{"formula": "Rb2PdAgF6", "sg": "I4/mmm", "case": "substitutional Ca on the Rb site (Ca(Rb)), 1 out of 6", "xc": "HSE06", "remark": "doubtful: a missing or small moment may come from starting with too little spin, or none", "average DOS within approximately ±0.4 eV of the Fermi level [states/eV per atom]": 0.180}
{"formula": "ScIrRh6", "sg": "Fm-3m", "case": "Zr substituting for Sc, 1 in 4", "xc": "PBEsol", "average DOS within approximately ±0.4 eV of the Fermi level [states/eV per atom]": 0.910}
{"formula": "A15 Ta3Sn", "case": "substitutional Bi on the Sn site (Bi(Sn)), doped with 12.5% bismuth", "xc": "r2SCAN", "average DOS within approximately ±0.4 eV of the Fermi level [states/eV per atom]": 0.889}
{"formula": "MoAl5", "sg": "R-3c", "case": "substitutional Ga on the Al site (Ga(Al)) (next to 9 Al and 3 Mo), 1 out of 40", "xc": "HSE06", "average DOS within approximately ±0.4 eV of the Fermi level [states/eV per atom]": 0.207}
{"formula": "ZrWN2", "sg": "P-6m2", "case": "neutral W on the Zr site (W(Zr)), 32-atom supercell", "xc": "r2SCAN", "average DOS within approximately ±0.4 eV of the Fermi level [states/eV per atom]": 0.383}
{"formula": "ZnOsF6", "sg": "R-3", "xc": "PBEsol", "average DOS within approximately ±0.4 eV of the Fermi level [states/eV per atom]": 0.494, "electron spin polarization in an energy window around EF [%]": -99.22, "largest local magnetic moment (spin contribution) [Bohr magnetons]": 1.151}
{"formula": "ε-trinickel nitride", "case": "neutral N self-interstitial (N(i)), 24-atom supercell", "xc": "HSE06", "average DOS within approximately ±0.4 eV of the Fermi level [states/eV per atom]": 0.274}
{"formula": "Ti5Ge3", "sg": "P63/mcm", "xc": "HSE12s", "average DOS within approximately ±0.4 eV of the Fermi level [states/eV per atom]": 0.450}
{"formula": "Mo5Ru8Co", "sg": "Cm", "case": "substitutional W on the Mo site (W(Mo)) (next to 8 Mo and 4 Ru), 1 out of 15", "xc": "GAM", "average DOS within approximately ±0.4 eV of the Fermi level [states/eV per atom]": 1.058}
{"formula": "Ca6Pt5Au", "sg": "Immm", "case": "neutral Ca vacancy (V(Ca)) (next to 2 Au, 6 Ca and 6 Pt), 24-atom supercell", "xc": "HSE06", "average DOS within approximately ±0.4 eV of the Fermi level [states/eV per atom]": 0.249}
{"formula": "NbRh2Al3", "sg": "P4/mmm", "case": "substitutional Hg on the Al site (Hg(Al)) (8-fold site), 1 out of 12", "xc": "HISS", "average DOS within approximately ±0.4 eV of the Fermi level [states/eV per atom]": 0.254}
{"formula": "TiRhAl5", "sg": "P4/mmm", "case": "Ni substituting for Rh, 1 in 4", "xc": "PBEsol", "average DOS within approximately ±0.4 eV of the Fermi level [states/eV per atom]": 0.428}
{"formula": "FeCo2PtNi4", "sg": "P4mm", "xc": "r2SCAN", "average DOS within approximately ±0.4 eV of the Fermi level [states/eV per atom]": 0.821, "electron spin polarization in an energy window around EF [%]": -63.42, "largest local magnetic moment (spin contribution) [Bohr magnetons]": 2.996}
{"formula": "Mg6CuGaO8", "sg": "P4/mmm", "xc": "r2SCAN", "average DOS within approximately ±0.4 eV of the Fermi level [states/eV per atom]": 0.044}
{"formula": "CaCu4Al8", "sg": "C2/m", "case": "substitutional Pb on the Al site (Pb(Al)) (14-fold site), 1 out of 16", "xc": "PBEsol", "average DOS within approximately ±0.4 eV of the Fermi level [states/eV per atom]": 0.259}
{"formula": "Sr3Rh8B6", "sg": "Fmmm", "xc": "mBEEF", "average DOS within approximately ±0.4 eV of the Fermi level [states/eV per atom]": 0.258}
{"formula": "KLiHgF6", "sg": "P312", "case": "neutral He interstitial defect (He(i)), 27-atom supercell", "xc": "LDA", "remark": "doubtful: the average over energy may be far from the value at the Fermi level itself, and can even change the other way", "average DOS within approximately ±0.4 eV of the Fermi level [states/eV per atom]": 0.588}
{"formula": "Y5AgZn2", "sg": "Fmmm", "case": "substitutional Al on the Zn site (Al(Zn)), 1 out of 8", "xc": "r2SCAN", "average DOS within approximately ±0.4 eV of the Fermi level [states/eV per atom]": 1.034}
{"formula": "Ti2NbAl9", "sg": "I4/mmm", "case": "neutral Nb on the Ti site (Nb(Ti)), 48-atom supercell", "xc": "r²SCAN+SOC", "average DOS within approximately ±0.4 eV of the Fermi level [states/eV per atom]": 0.314}
{"formula": "CuInSn2", "sg": "P4/mmm", "case": "substitutional Ga on the In site (Ga(In)), doped with 25% gallium", "xc": "r²SCAN+D3(BJ)", "remark": "doubtful: the k-mesh, or the interpolation on it, may be too coarse", "average DOS within approximately ±0.4 eV of the Fermi level [states/eV per atom]": 0.385}
{"formula": "SrPt2CuGa", "sg": "I-4m2", "case": "substitutional Pd on the Cu site (Pd(Cu)), 1 out of 5", "xc": "r²SCAN+D3(BJ)+SOC", "average DOS within approximately ±0.4 eV of the Fermi level [states/eV per atom]": 0.426}
{"formula": "NbMoSe4", "case": "neutral Nb vacancy in a sheet, 36-atom cell", "xc": "optB86b-vdW", "average DOS within approximately ±0.4 eV of the Fermi level [states/eV per atom]": 0.467}
{"formula": "Ca6Mg2N", "sg": "Fm-3m", "case": "neutral Ca self-interstitial (Ca(i)), 36-atom supercell", "xc": "r2SCAN", "average DOS within approximately ±0.4 eV of the Fermi level [states/eV per atom]": 0.729}
{"formula": "BaLaTi2O6", "sg": "P4/mmm", "case": "substitutional Y on the Ba site (Y(Ba)), 1 out of 4", "xc": "HSEsol", "average DOS within approximately ±0.4 eV of the Fermi level [states/eV per atom]": 0.242}